r2SCAN+rVV10 gives the reaction Si-O + NH3 → Si-NH2 + H-O of one molecule with one Si-O bond in amorphous silicon oxycarbide with 9% C and no H (modelled as Si42C10O64) (at one 1.67 Å bond picked for a low transition state, with the attacked Si bonded to 4 O, and the leaving O to 2 Si at an angle of 158° to the bond, at the transition state) (remark: the glass is a bond-switching model) a Bader charge of the attacked Si of 3.23 e, a Bader charge of the leaving O of -1.56 e, a Bader charge of the molecule's N of -1.46 e and a Bader charge of the transferred H of 0.55 e. r2SCAN+rVV10 gives the reaction Si-C + HF → Si-F + H-C of one molecule with one Si-C bond in hydrogenated amorphous silicon carbide (a-SiC:H, 42 at.% H, Si<sub>40</sub>C<sub>44</sub>H<sub>60</sub> cell) (at one 1.9 Å bond picked for a low transition state, with the attacked Si bonded to 4 C, and the leaving C to 4 Si at angles of 84°, 104° and 136° to the bond, before the molecule comes) (remark: the glass is a bond-switching model) a Bader charge of the attacked Si of 2.78 e and a Bader charge of the leaving C of -2.71 e. r2SCAN+rVV10 gives the reaction Si-CH3 + H2O → Si-OH + CH4 of one molecule with one Si-CH3 bond in organosilicate glass (SiCOH) with CH3/Si = 2/3 (Si<sub>27</sub>C<sub>18</sub>O<sub>45</sub>H<sub>54</sub> model) (transition state of attack on Si (linked to 3 O, 1 C) with C leaving (linked to 3 H, 1 Si, at 108°/111°/113° to the bond), for one representative linkage of 1.83 Å) (remark: the glass is a bond-switching model) a Bader charge of the attacked Si of 3.20 e, a Bader charge of the leaving C of -0.67 e, a Bader charge of the molecule's O of -1.39 e and a Bader charge of the transferred H of 0.44 e. r2SCAN+rVV10 predicts that the reaction Si-N + NH3 → Si-NH2 + H-N of one molecule with one Si-N bond in non-crystalline SiCN hydrogenated to 21 at.% H (cell formula Si<sub>46</sub>N<sub>32</sub>C<sub>26</sub>H<sub>28</sub>) (at one 1.73 Å bond picked as typical, with the attacked Si bonded to 1 H, 2 N and 1 C, and the leaving N to 3 Si at angles of 123° and 126° to the bond, at the transition state) (remark: the glass is a bond-switching model; the attacked bond doesn't fully break) has a Bader charge of the attacked Si of 2.95 e, a Bader charge of the leaving N of -2.20 e, a Bader charge of the molecule's N of -1.55 e and a Bader charge of the transferred H of 0.50 e. r2SCAN+rVV10 gives the reaction Si-Si + HF → Si-F + H-Si of one molecule with one Si-Si bond in silicon (amorphous, hydrogenated, 10 at.% H, cell formula H<sub>12</sub>Si<sub>108</sub>) (at one 2.43 Å bond picked for a low product, with the attacked Si bonded to 4 Si, and the leaving Si to 4 Si at angles of 62°, 91° and 119° to the bond, in the product) (remark: a learned potential made the glass) a Bader charge of the attacked Si of 0.47 e, a Bader charge of the leaving Si of 0.68 e, a Bader charge of the molecule's F of -0.90 e and a Bader charge of the transferred H of -0.62 e. r2SCAN+rVV10 gives the reaction Si-O + CH3OH → Si-OCH3 + H-O of one molecule with one Si-O bond in vitreous SiO<sub>2</sub> (pre-reaction complex at one 1.63 Å bond chosen for a low-energy transition state, attacked Si bonded to 4 O, leaving O bonded to 2 Si, Si–O–Si angle 125°) (remark: a learned potential made the glass) a Bader charge of the attacked Si of 3.27 e, a Bader charge of the leaving O of -1.62 e, a Bader charge of the molecule's O of -1.27 e and a Bader charge of the transferred H of 0.66 e. r2SCAN+rVV10 gives the reaction Si-OH + H2O → Si-OH + H2O of one molecule with one Si-OH bond in Si<sub>36</sub>O<sub>75</sub>H<sub>6</sub> model of amorphous SiO<sub>2</sub> with a 1:6 OH-to-Si ratio (at one 1.62 Å bond picked for a low transition state, with the attacked Si bonded to 4 O, and the leaving O to 1 H and 1 Si at an angle of 114° to the bond, at the transition state) (remark: the glass is a bond-switching model; the highest of 2 saddles) a Bader charge of the attacked Si of 3.25 e, a Bader charge of the leaving O of -1.42 e, a Bader charge of the molecule's O of -1.39 e and a Bader charge of the transferred H of 0.66 e. r2SCAN+rVV10 gives the reaction Si-O + H2O → Si-OH + H-O of one molecule with one Si-O bond in amorphous SiOCN with 11% H (modelled as Si40O40N18C10H14) (at one 1.65 Å bond picked for a low transition state, with the attacked Si bonded to 2 O and 2 N, and the leaving O to 2 Si at an angle of 134° to the bond, with the molecule beside it, before it reacts) (remark: the glass is a bond-switching model) a Bader charge of the attacked Si of 3.18 e, a Bader charge of the leaving O of -1.63 e, a Bader charge of the molecule's O of -1.25 e and a Bader charge of the transferred H of 0.62 e. r2SCAN+rVV10 gives the reaction Si-Si + H2O → Si-OH + H-Si of one molecule with one Si-Si bond in amorphous SiOₓ with x = 1.75 (modelled as Si40O70) (at one 2.32 Å bond picked for a low transition state and as typical, with the attacked Si bonded to 3 O and 1 Si, and the leaving Si to 3 O and 1 Si at angles of 103°, 111° and 119° to the bond, in the product) (remark: the glass is a bond-switching model; other bonds change too) a Bader charge of the attacked Si of 3.26 e, a Bader charge of the leaving Si of 3.16 e, a Bader charge of the molecule's O of -1.51 e and a Bader charge of the transferred H of -0.66 e. r2SCAN+rVV10 gives the reaction Si-Si + HF → Si-F + H-Si of one molecule with one Si-Si bond in amorphous Si<sub>44</sub>O<sub>66</sub> cell representing SiOₓ at x = 1.5 (at one 2.32 Å bond picked as typical, with the attacked Si bonded to 3 O and 1 Si, and the leaving Si to 2 O and 2 Si at angles of 97°, 109° and 130° to the bond, in the product) (remark: the glass is a bond-switching model) a Bader charge of the attacked Si of 3.26 e, a Bader charge of the leaving Si of 2.12 e, a Bader charge of the molecule's F of -0.86 e and a Bader charge of the transferred H of -0.65 e. r2SCAN+rVV10 gives the reaction Si-H + H2 → Si-H + H2 of one molecule with one Si-H bond in hydrogenated amorphous silicon carbonitride (SiCN:H) with 39% H (modelled as Si36N22C28H54) (at one 1.48 Å bond picked for a low transition state, with the attacked Si bonded to 1 H and 3 C, and the leaving H to 1 Si, with the molecule beside it, before it reacts) (remark: the glass is a bond-switching model) a Bader charge of the attacked Si of 2.70 e, a Bader charge of the leaving H of -0.69 e, a Bader charge of the molecule's attacking H of -0.03 e and a Bader charge of the transferred H of 0.02 e. r2SCAN+rVV10 predicts that the reaction Si-N + H2S → Si-SH + H-N of one molecule with one Si-N bond in a-SiN:H with 20 at.% H (Si<sub>44</sub>N<sub>62</sub>H<sub>26</sub> model) (TS, one representative scissile bond (originally 1.75 Å), attacked Si centre bound to 4 N, leaving-group N bound to 3 Si at 112° and 124° to the scissile bond) (remark: the glass is a bond-switching model; other bonds change too; the attacked bond doesn't fully break) has a Bader charge of the attacked Si of 3.07 e, a Bader charge of the leaving N of -2.11 e, a Bader charge of the molecule's S of -0.45 e and a Bader charge of the transferred H of 0.33 e. r2SCAN+rVV10 gives the reaction Si-F + H2O → Si-OH + HF of one molecule with one Si-F bond in fluorosilicate glass (SiOF) with 7% F (modelled as Si36F8O68) (at one 1.58 Å bond picked for a low product, with the attacked Si bonded to 1 F and 3 O, and the leaving F to 1 Si, with the molecule beside it, before it reacts) (remark: the glass is a bond-switching model) a Bader charge of the attacked Si of 3.28 e, a Bader charge of the leaving F of -0.85 e, a Bader charge of the molecule's O of -1.23 e and a Bader charge of the transferred H of 0.61 e. r2SCAN+rVV10 gives the reaction Si-C + NH3 → Si-NH2 + H-C of one molecule with one Si-C bond in amorphous SiBCN with 8% H (modelled as Si28B24N54C8H10) (at one 1.93 Å bond picked for a low transition state, with the attacked Si bonded to 3 N and 1 C, and the leaving C to 2 B and 2 Si at angles of 95°, 112° and 129° to the bond, in the product) (remark: the glass is a bond-switching model) a Bader charge of the attacked Si of 3.06 e, a Bader charge of the leaving C of -1.96 e, a Bader charge of the molecule's N of -1.63 e and a Bader charge of the transferred H of -0.01 e. r2SCAN+rVV10 predicts that the reaction Si-O + HF → Si-F + H-O of one molecule with one Si-O bond in amorphous Si4O5N2 (at one 1.62 Å bond picked as typical, with the attacked Si bonded to 4 O, and the leaving O to 2 Si at an angle of 131° to the bond, with the molecule beside it, before it reacts) (remark: a learned potential made the glass) has a Bader charge of the attacked Si of 3.27 e, a Bader charge of the leaving O of -1.63 e, a Bader charge of the molecule's F of -0.78 e and a Bader charge of the transferred H of 0.75 e. r2SCAN+rVV10 gives the reaction Si-O + H2O → Si-OH + H-O of one molecule with one Si-O bond in organosilicate glass (SiCOH) with one methyl group to each Si (modelled as Si22C22O33H66) (at one 1.62 Å bond picked as typical, with the attacked Si bonded to 3 O and 1 C, and the leaving O to 2 Si at an angle of 168° to the bond, at the transition state) (remark: the glass is a bond-switching model) a Bader charge of the attacked Si of 3.13 e, a Bader charge of the leaving O of -1.55 e, a Bader charge of the molecule's O of -1.43 e and a Bader charge of the transferred H of 0.66 e. r2SCAN+rVV10 predicts that the reaction Si-O + H2 → Si-H + H-O of one molecule with one Si-O bond in OSG (SiCOH) with one methyl group per three Si atoms (modeled as Si<sub>30</sub>C<sub>10</sub>O<sub>55</sub>H<sub>30</sub>) (at one 1.63 Å bond picked for a low product, with the attacked Si bonded to 3 O and 1 C, and the leaving O to 2 Si at an angle of 145° to the bond, at the transition state) (remark: the glass is a bond-switching model) has a Bader charge of the attacked Si of 3.07 e, a Bader charge of the leaving O of -1.51 e, a Bader charge of the molecule's attacking H of -0.61 e and a Bader charge of the transferred H of 0.55 e. r2SCAN+rVV10 gives the reaction Si-O + NH3 → Si-NH2 + H-O of one molecule with one Si-O bond in vitreous MgSiO<sub>3</sub> (at one 1.61 Å bond picked as typical, with the attacked Si bonded to 4 O, and the leaving O to 1 Si and 3 Mg at angles of 82°, 99° and 113° to the bond, before the molecule comes) (remark: a learned potential made the glass) a Bader charge of the attacked Si of 3.22 e and a Bader charge of the leaving O of -1.63 e. r2SCAN+rVV10 gives the reaction Si-O + H2O → Si-OH + H-O of one molecule with one Si-O bond in vitreous HfSiO<sub>4</sub> (at one 1.68 Å bond picked for a low product, with the attacked Si bonded to 4 O, and the leaving O to 2 Si at an angle of 130° to the bond, with the molecule beside it, before it reacts) (remark: a learned potential made the glass; other bonds change too) a Bader charge of the attacked Si of 3.23 e, a Bader charge of the leaving O of -1.64 e, a Bader charge of the molecule's O of -1.31 e and a Bader charge of the transferred H of 0.68 e. r2SCAN+rVV10 predicts that the reaction Si-O + H2O → Si-OH + H-O of one molecule with one Si-O bond in vitreous La<sub>2</sub>Si<sub>2</sub>O<sub>7</sub> (at one 1.59 Å bond picked for a low transition state, with the attacked Si bonded to 4 O, and the leaving O to 1 Si and 2 La at angles of 105° and 141° to the bond, in the product) (remark: a learned potential made the glass; other bonds change too; the attacked bond doesn't fully break) has a Bader charge of the attacked Si of 3.23 e, a Bader charge of the leaving O of -1.45 e, a Bader charge of the molecule's O of -1.46 e and a Bader charge of the transferred H of 0.64 e. r2SCAN+rVV10 predicts that the reaction Si-O + H2O → Si-OH + H-O of one molecule with one Si-O bond in vitreous Si<sub>2</sub>N<sub>2</sub>O (transition state for one representative 1.64 Å bond, attacked Si coordinated to 1 O and 3 N, leaving O coordinated to 2 Si at 114° to that bond) (remark: a learned potential made the glass; the attacked bond doesn't fully break) has a Bader charge of the attacked Si of 3.14 e, a Bader charge of the leaving O of -1.55 e, a Bader charge of the molecule's O of -1.43 e and a Bader charge of the transferred H of 0.67 e. r2SCAN+rVV10 predicts that the reaction Si-N + H2O → Si-OH + H-N of one molecule with one Si-N bond in Si-rich a-SiN:H with 13 at.% H (Si<sub>52</sub>N<sub>56</sub>H<sub>16</sub> model) (at one 1.75 Å bond picked as typical, with the attacked Si bonded to 1 H and 3 N, and the leaving N to 3 Si at angles of 108° and 125° to the bond, in the product) (remark: the glass is a bond-switching model; the attacked bond doesn't fully break) has a Bader charge of the attacked Si of 3.06 e, a Bader charge of the leaving N of -2.03 e, a Bader charge of the molecule's O of -1.41 e and a Bader charge of the transferred H of 0.45 e. r2SCAN+rVV10 gives the reaction Si-O + H2O → Si-OH + H-O of one molecule with one Si-O bond in borophosphosilicate glass with three B and two P to 14 Si (modelled as Si28B6P4O75) (at one 1.61 Å bond picked as typical, with the attacked Si bonded to 4 O, and the leaving O to 2 Si at an angle of 144° to the bond, before the molecule comes) (remark: the glass is a bond-switching model) a Bader charge of the attacked Si of 3.27 e and a Bader charge of the leaving O of -1.63 e. r2SCAN+rVV10 gives the reaction Si-O + HCl → Si-Cl + H-O of one molecule with one Si-O bond in organosilicate glass (SiCOH) with 25% of its bridges as Si-CH<sub>2</sub>-Si (Si<sub>32</sub>C<sub>16</sub>O<sub>48</sub>H<sub>32</sub> model) (TS structure, for one Si–O bond (1.63 Å, Si–O–Si angle 130°) chosen for a low-lying TS, with 3 O and 1 C around the attacked Si and 2 Si around the leaving O) (remark: the glass is a bond-switching model; the attacked bond doesn't fully break) a Bader charge of the attacked Si of 3.07 e, a Bader charge of the leaving O of -1.55 e, a Bader charge of the molecule's Cl of -0.72 e and a Bader charge of the transferred H of 0.65 e.